DFT results

* amorphous HfO2 between W(110) electrodes, W atom (bonded to 14 W at 2.71 to 3.20 Å; 4.4 Å into the electrode from the electrode's outer plane) in a stack: PBEsol ΔSCF on r2SCAN geometries (remark: atoms' shifts narrowly missed their lab check; one small model of the interface; the stack has a lower, rebuilt form) W 4f7/2 XPS peak position in binding energy (E_F = 0, calibrated to one measured peak) 31.12 eV, ΔBE (W 4f, vs. electrode-interior mean) -0.01 eV, initial-state contribution to the W 4f core-level shift relative to the mean line inside the electrode -0.01 eV, final-state (screening) contribution to the W 4f binding-energy shift, referenced to the electrode-interior average 0.00 eV
* surface reaction CHC(ads) → C2(ads) + H(ads) on Co/Si-terminated CoSi(100) with 13.7 Si adatoms per nm², A = 1.17 nm²: rev-vdW-DF2 (remark: this method missed its lab check on clean surfaces' barriers; the surface itself rearranges; the layer rearranges into a higher form than its reference, and a lower one may exist) reverse activation barrier from the separately adsorbed products 1.32 eV
* gas-phase reaction e + ReO(OH) → Re(OH) + O⁺ + 2e: CCSD(T)//ωB97X-D3(BJ) (remark: not checked against measurements; some of this molecule's thresholds have a large triples correction) thermochemical threshold E_th(0 K) 20.18 eV
* S substituting for Sc at the Σ5 (310)[001] symmetric tilt grain boundary in L12 Al3Sc, substituting for Sc 2.5 Å from the boundary plane, one solute atom per 1.06 nm²: r2SCAN (remark: not checked against measurements; the solute relaxes over 1 Å off that site) segregation energy relative to a substitutional site in bulk Al₃Sc (negative = favorable segregation) -1.74 eV
* amorphous Ga-Zn oxide (Ga:Zn = 1:2), Ga atom (neighbours O at 1.81, 1.84, 1.89 and 1.95 Å; nearest metal Zn at 2.79 Å; 4.02 Å from the defect) at an O vacancy holding one H (charge 0; as H on metal; the missing O was bonded to 1 Ga and 2 Zn; nearest metals Ga at 1.8 Å, Zn at 1.9 Å, Zn at 2.1 Å, Zn at 3.0 Å and Ga at 3.4 Å): r2SCAN (remark: a learned potential made the glass; this form is never the stable one in HSE06) s contribution to the local spin moment in the PAW sphere -0.001 electrons, p-projected spin density integrated over the atomic PAW sphere -0.002 electrons, d spin density integrated over the atom's PAW sphere 0.001 electrons
* gas-phase reaction SiH3(NHtBu) → SiH2 + tBuNH2: ωB97M(2)//PBE0-D3(BJ) (remark: not checked against measurements) Δ‡H at 298 K (one step) 289.4 kJ mol⁻¹
* amorphous-phase InGaZnO₄, In atom (bonded to 5 O; to 6 O without the defect; 2.94 Å from the defect) at interstitial H (charge -1; as a hydroxyl; nearest metals Ga at 2.2 Å, Zn at 2.4 Å, Ga at 2.4 Å, In at 2.9 Å and Ga at 3.0 Å): r2SCAN (remark: not checked against measurements; a learned potential made the glass; metals trap two of the electrons, and in HSE06 such forms are almost never as stable as charge +1; includes a lasting rearrangement of the glass; without the cell's charged background, about 0.2 eV higher per unit of positive charge; with the core hole its sign may differ) In 1s XPS binding energy shift (initial-state approximation) referenced to the mean of all In sites in the defect-free film 0.40 eV, In 1s BE shift (initial state only, same atom, defective minus pristine) 0.55 eV
* C (Fd-3m), perfect screw dislocation, Burgers vector 1/2⟨110⟩, line along ⟨110⟩, core structure: glide set, reconstructed with a double period, dipole array with cores 12 Å apart: HSE06 on r2SCAN geometries (remark: not checked against measurements) E/L (core + elastic) 3.419 eV/Å
* addition reaction MoOF₄ + SiH₂Cl₂ → Mo(SiH₂ClO)ClF₄ in the gas phase: CCSD(T)//ωB97X-D3(BJ) (remark: not checked against measurements) 298 K reaction enthalpy 48.1 kJ mol⁻¹
* adlayer of Br atoms on Mo/Si-terminated t-MoSi₂(110), A = 1.25 nm²: rev-vdW-DF2 (remark: the surface itself rearranges) φ (coverage 8.8 nm⁻²) 5.28 eV, mean Bader charge per adsorbate at 8.8 per nm² -0.46 e, φ (coverage 9.6 nm⁻²) 5.27 eV, mean Bader charge per adsorbate at 9.6 per nm² -0.46 e, φ (coverage 10.4 nm⁻²) 5.34 eV, mean Bader charge per adsorbate at 10.4 per nm² -0.44 e
* reaction Mo(CH2CHCH2)Cp(CO)2* + O* → Mo(CH2CHCH2)Cp(CO)* + CO2* on Mo(110): rev-vdW-DF2 (remark: this method missed its lab check) E_TS − E_IS, with the reactants adsorbed separately as the initial state 1.89 eV
* α-cristobalite SiO₂(101) slab terminated by 4.9 single Si–OH groups per nm² of surface, etch step (*O)3Si(NH2) + HCl(g) → (*O)2SiCl(NH2) + *OH (HCl breaking the Si-O back bond), in-plane cell area of 1.63 nm²: HSE06-D3(BJ)//r2SCAN+rVV10 with a ωB97M-V cluster correction (remark: not checked against measurements) energy of adsorption before reaction (negative = favourable) -0.39 eV, reaction energy ΔE_r (product relative to isolated reactants) 1.05 eV
* H₂S/Ge(111):H, with each top-layer Ge bonded to a single H, molecularly adsorbed at 0.80 per nm²: rev-vdW-DF2//r2SCAN+rVV10 (remark: not checked against measurements) adsorbate binding energy E_b (more negative = stronger binding) -0.12 eV
* B-Ta₂O₅, substitutional Pt on the Ta site: DD-RSH-CAM (remark: not converged with the cell's size; spin-orbit coupling matters here, and is left out; less sure for a partly filled d or f shell; the carriers may be the host's own; a charge may not be stable) (+3/+2) charge transition level above the VBM 1.27 eV, (+3/+2) charge transition level below the CBM 4.38 eV
* Pt2Si (I4/mmm), (213) surface, outer planes as cut: Pt/Pt/Si/Pt at depths of 0.0/0.7/1.0/1.3 Å, axes: 4.0 × 4.0 × 6.0 Å: optB88-vdW//rev-vdW-DF2 (remark: not checked against measurements) work function φ 5.13 eV [measured: Pt2Si (I4/mmm): work function 5.6 eV]
* 4H-SiC, complex formed by substitutional P on the C site and interstitial C, 4H polytype, charge +1, on the C site with 4 Si at 1.89 Å, atom: C with 1 C at 1.48 Å, 2 Si at 1.80 to 1.89 Å and 1 P at 1.87 Å, part of the defect: HSE06 ΔSCF on r2SCAN geometries (remark: such values missed their lab check) C 1s BE shift referenced to the mean over C sites in the pristine host 0.63 eV
* gas-phase reaction AsCl2(NHtBu) → AsCl2 + NHtBu: a collision-limit estimate on CCSD(T)//PBE0-D3(BJ) (remark: not checked against measurements) log₁₀ of the upper-bound high-pressure-limit rate coefficient in s⁻¹ at 200 °C -10.6, log₁₀ of the upper-bound high-pressure-limit rate coefficient in s⁻¹ at 300 °C -5.3, log₁₀ of the upper-bound high-pressure-limit rate coefficient in s⁻¹ at 400 °C -1.5
* scission of chemisorbed Co(PF₃) into adsorbed Co and adsorbed PF₃ on Al/Co-terminated CoAl(110): harmonic transition-state theory on r2SCAN+rVV10//rev-vdW-DF2 (remark: the same calculation in rev-vdW-DF2 missed its lab check on barriers; the energy of spin polarization is rev-vdW-DF2's; the program warned about an electronic state; the saddle has no imaginary mode on a rigid slab; may be too high, as its change with spin is borrowed; an earlier saddle may be higher; the saddle is mainly another motion than the bond's breaking; the slab's lower magnetic state isn't used) 300 °C reverse rate constant per site at unit coverages, log10(k/s⁻¹) 6.7
* Si(100) 2×1 with both atoms of every dimer bearing one Br, etch step (*Si)SiBr3 + *Si-Br → *Si-*Si + SiBr4(g), where the two that stay were already bonded before the step (SiBr4 leaving, with a neighbour's Br; once the site has reacted with 2 HBr), cell area 1.18 nm²: rev-vdW-DF2//r2SCAN+rVV10 (remark: r2SCAN+rVV10 missed its lab check on desorption; includes the strain of a crowded layer) ΔE_rxn including desorption of the products 0.41 eV, energy of the desorbed gaseous product relative to its adsorbed state 0.55 eV
* bare (0001) face of ruthenium, reaction Ru(EtCp)2 → C14H17Ru* + H* (by C-H scission; Ru(EtCp)2 = bis(ethylcyclopentadienyl)ruthenium) at a full inhibitor layer of hexamethyldisilazane (bound by SiMe3(NHSiMe3) → Si2C6H18N* + ½ H2; 1.9 per nm²), less one molecule per cell,, at a gas pressure of 10 Pa, in a 1.57 nm² simulation cell: transition-state theory on rev-vdW-DF2//r2SCAN+rVV10 (remark: not checked against measurements; a higher saddle may lie on the way; assumes that the H is carried off; other bonds change too; with estimated vibrations) log₁₀ of the net reaction rate per surface site (s⁻¹) at 150 °C, side reactions ignored 4.2, log₁₀ of the net reaction rate per surface site (s⁻¹) at 250 °C, side reactions ignored 4.1, log₁₀ of the net reaction rate per surface site (s⁻¹) at 350 °C, side reactions ignored 4.1
* WBr₃⁻ formation by electron attachment to gas-phase WOBr₃ with loss of a neutral oxygen atom: PBE0-D3(BJ)//ωB97X-D3(BJ) (remark: not checked against measurements) thermochemical threshold E_th(0 K) 4.86 eV
* rock-salt MgO with 4 Be for Mg in 16 formula units, one quasi-random cell, (001) film clamped to the lattice of VN, space group P1: HSE06 on r2SCAN+rVV10 geometries (remark: not checked against measurements) calculated electronic band gap 6.61 eV
* the reaction Ni(Cp)* → Ni(cyclo[CCHCHCHCH])* + H* on Al/Ni-terminated NiAl(110) precovered with 1.8 Ni(Cp) per nm², 1.64 nm² cell: harmonic transition-state theory on RPBE//rev-vdW-DF2 lg(k_fwd/s⁻¹) at 200 °C -6.6, lg(k_fwd/s⁻¹) at 300 °C -3.2, lg(k_fwd/s⁻¹) at 400 °C -0.8, 300 °C reverse rate constant per site at unit coverages, log10(k/s⁻¹) 6.3
* amorphous In-Zn mixed oxide with a molar In-to-Zn ratio of 1:2, O atom (bonded to 2 In and 1 Zn at 1.90 to 2.17 Å), sample 2, generated by quenching, no defect introduced: HSE06 on r2SCAN geometries (remark: such values missed their lab check; a learned potential made the glass) NQCC C_Q for ¹⁷O 4.73 MHz